Sn2GeO4 [#4] | r²SCAN+rVV10 | density ρ: 6.63 g/cc | decomposition energy ΔEd (compound minus competing phases): 87 meV/atom | cohesive energy Ec: 4.79 eV atom⁻¹ | N(EF): 0.04 per eV per atom
α-gallium oxide [#167], spin-restricted | r²SCAN+rVV10 | density ρ: 6.50 g/cc | cohesive energy Ec: 5.06 eV atom⁻¹ [experiment: Ga2O3 (C2/m): cohesive energy = 4.94 eV per atom (heats of formation); Ga2O3 (alpha, R-3c): density = 6.44 g/cm³]
In2O3 [P42/nmc] | r²SCAN | density ρ: 6.82 g/cc | cohesive energy Ec: 4.34 eV atom⁻¹ [experiment: In2O3 (bcc, Ia-3): density = 7.18 g/cm³; In2O3 (cubic, Ia-3): cohesive energy = 4.4626 eV per atom (0 K)]
GaYO2 [#11] | r²SCAN | density ρ: 5.50 g/cc | decomposition energy ΔEd (compound minus competing phases): 65 meV/atom | cohesive energy Ec: 5.97 eV atom⁻¹ | N(EF): 0.06 per eV per atom
CrZn2S4 [#8] | r²SCAN+rVV10 | density ρ: 3.93 g/cc | decomposition energy ΔEd (compound minus competing phases): 67 meV/atom | cohesive energy Ec: 3.66 eV atom⁻¹ | N(EF): 0.06 per eV per atom
Sc2Ba2Se5 [#36] | r²SCAN | density ρ: 4.90 g/cc | decomposition energy ΔEd (compound minus competing phases): 52 meV/atom | cohesive energy Ec: 4.88 eV atom⁻¹
Mg5CrAs4 [P-3m1] | r²SCAN+rVV10 | density ρ: 3.81 g/cc | decomposition energy ΔEd (compound minus competing phases): 66 meV/atom | cohesive energy Ec: 3.15 eV atom⁻¹ | N(EF): 0.09 per eV per atom
Sn2TlSb [#59] | r²SCAN+rVV10 | density ρ: 6.49 g/cc | decomposition energy ΔEd (compound minus competing phases): 105 meV/atom | cohesive energy Ec: 2.94 eV atom⁻¹ | N(EF): 0.07 per eV per atom